Computed values

Task: estimate the dielectric-dependent r²SCAN hybrid on r²SCAN geometries result for the perfect screw dislocation in InP [F-43m] (Burgers vector 1/2⟨110⟩, line along ⟨110⟩, lowest core structure found, dipole array with cores 20 Å apart) (remark: not checked against measurements; a split core, whose energy depends on the cell; the lowest core is split in two, so its energy depends on the cell).
Answer: line energy (core and elastic parts) 0.685 eV/Å